Simulation summary

cadmium mercury sulfide (CdHgS₂) (P3m1, no. 156) was studied in DFT-PBEsol, where its ΔEf equals -0.43 eV/atom.
Within PBE+D3(BJ), an atomically thin sheet of indium monotelluride is found to have a ΔEf of -0.19 eV/atom.
Within PET-OMat-S (machine-learned potential), Sc₂PBi (R3̄m, no. 166) is found to have a ΔEf of -1.06 eV/atom.
Within PET-MAD-S 1.6 (machine-learned potential), InGaSbBi (P3m1, no. 156) (3 + 3 superlattice) is found to have a ΔEf of -0.12 eV/atom.